Q: What does r2SCAN meta-GGA give for ordered NiCuGa$_{0.25}$Al$_{1.75}$ in P4/mmm?
A: The magnetic moment is 0.00 μB/atom.

Task: estimate the RPBE result for the (001) face of Ni$_6$IrZn$_3$Ga$_2$ in P1.
Answer: adsorption energy of C by RPBE 2.66 eV

Q: What does r2SCAN meta-GGA give for RhIrIn$_6$ in Cmmm?
A: The volume is 22.3 Å³/atom.

Task: estimate the r2SCAN, against HSE06's band edges result for potassium substituting for barium (K$_{Ba}$) in BaSe in P6$_3$/mmc.
Answer: defect's acceptor level, above the valence-band top 0.31 eV, defect's deepest level, from the nearer band edge 0.31 eV, peak energy of the acceptor's emission 2.26 eV and defect's classical barrier to capture 2.77 eV